Simulation summary

compound, symmetry, case, method, remark, highest Γ-point phonon frequency [1/cm]
rhombohedral Sn5Al6, "R-3c, rhombohedral", -, PBEsol, without LO-TO splitting, 309
Hf3TiPd2, P4mm, -, PET-OMat-S (machine-learned potential), without LO-TO splitting, 239
cubic NiZnP, "F-43m, cubic", -, PET-OMat-S (machine-learned potential), without LO-TO splitting, 268
tetragonal Ga2Ag2Y, "I4/mmm, tetragonal", -, PET-MAD-S 1.6 (machine-learned potential), without LO-TO splitting, 260
K2LiScI2Br4, I4/m, -, r2SCAN, without LO-TO splitting, 255
Ga3AsS2, Immm, -, r2SCAN, without LO-TO splitting, 239
orthorhombic Al4N3Sb, "Pmm2, orthorhombic", on the lattice of Al4N3As, HSE06, without LO-TO splitting, 731
Heusler Co2MnSb, Fm-3m, at 6 GPa, r2SCAN, without LO-TO splitting, 256